First-principles data

clean bixbyite Y$_{2}$O$_{3}$(111) surface, etch step CH3Cl(g) → CH3 (on 1 O) + Cl (on 3 Y) (CH3Cl breaking its C-Cl bond), 1.94 nm² cell; r2SCAN+rVV10; Δμ$_{⊥}$ per cell (initial surface → adsorbed products, outward positive) -0.05 e Å
H-terminated Ge(100)-(2×1) (one H per dimer atom), etch step F2(g) → F (on a further Ge) + F (on the site's own Ge), with none of the surface's bonds parted, though Ge-Ge is stretched to 3.0 Å (the first reaction of F2 near the Ge-Ge back bond of (*Ge)2(*GeH)GeH), 1.28 nm² cell; r2SCAN+rVV10; Δμ$_{⊥}$ per cell (initial surface → adsorbed products, outward positive) -0.42 e Å
amorphous SiO$_{2}$ with a surface F coverage of 4.1 nm⁻², etch step (*O)3SiF + ClF3(g) → (*O)2SiF2 + *OClF2 (ClF3 breaking the Si-O back bond), at the Si that starts bonded to F at 1.56, O at 1.61, O at 1.62 and O at 1.64 Å, whose 1.64 Å bond breaks, 1.45 nm² cell; r2SCAN+rVV10 (remark: one patch of a glass that a learned potential made; one site of one small amorphous model; the surface is metastable, as it has a lower form); change in the slab's outward dipole per simulation cell on going from the unreacted surface to the saddle point -0.18 e Å; Δμ$_{⊥}$ per cell (initial surface → adsorbed products, outward positive) -0.05 e Å
bare diamond(100), with symmetric dimers (2×1), etch step NF3(g) → F (on 1 C) + NF2 (near the surface, with no covalent bond to it) (NF3 breaking its N-F bond), 1.01 nm² cell; r2SCAN+rVV10 (remark: a structure isn't fully relaxed; r2SCAN+rVV10's magnetism here may be an artefact); Δμ$_{⊥}$ per cell (initial surface → adsorbed products, outward positive) -0.06 e Å
AlN(10$\bar{1}$0) (clean surface), etch step *Al + *NH2 + HCl(g) → *Al-Cl + NH3(g) (HCl turning NH2 into NH3; once the site has reacted with 2 HCl), 0.93 nm² cell; r2SCAN+rVV10; Δμ$_{⊥}$ per cell (outward positive, post-step minus pre-step surface, any gas product gone) -0.22 e Å
Si(111) surface with each topmost Si atom bonded to one H atom, etch step (*Si)3Si(CH3) + HCl(g) → (*Si)2SiCl(CH3) + *SiH (HCl breaking the Si-Si back bond), 1.15 nm² cell; r2SCAN+rVV10; change in the slab's outward dipole per simulation cell on going from the unreacted surface to the saddle point -0.42 e Å; Hirshfeld atomic charge q(Cl) of the reacting atom at the TS -0.22 e; Hirshfeld atomic charge q(H) of the reacting atom at the TS -0.03 e; Δμ$_{⊥}$ per cell (initial surface → adsorbed products, outward positive) -0.10 e Å
Si$_{0.5}$Ge$_{0.5}$(100)-(2×1):H (one H per dimer atom), etch step (*Ge)(*Si)(*SiH)GeH + H(g) → (*Si)(*SiH)GeH2 + *Ge• (H• breaking the Ge-Ge back bond), at a site with one Ge that starts bonded to H at 1.54, Si at 2.40, Si at 2.46 and Ge at 2.44 Å, whose 2.44 Å bond breaks, 1.22 nm² cell; r2SCAN+rVV10 (remark: one random arrangement of the alloy); Δμ$_{⊥}$ per cell (initial surface → adsorbed products, outward positive) -0.03 e Å
hydrogen-covered In$_{0.5}$Ga$_{0.5}$P(001)-(2×2) surface, reaction Zn(C2H5)2(g) + H* → ZnC2H5* + C2H6(g) (exchange with a surface group; the molecule's C atom bonds to the surface group's H atom, and the rest of the molecule stays on the surface) at a surface P atom, one H on each dimer, 1.28 nm² cell; r2SCAN+rVV10 (remark: one random arrangement of the alloy); μ$_{z}$(TS) − μ$_{z}$(initial surface) per cell with z pointing out of the surface 0.12 e Å; Hirshfeld atomic charge q of the P reaction center at the transition state -0.08 e; Hirshfeld atomic charge q of the H reaction center at the transition state 0.00 e; Hirshfeld atomic charge q of the Zn reaction center at the transition state 0.36 e; Hirshfeld atomic charge q of the C reaction center at the transition state -0.16 e; outward dipole of the supercell after the reaction and removal of any gaseous by-product, minus that of the pre-reaction surface 0.15 e Å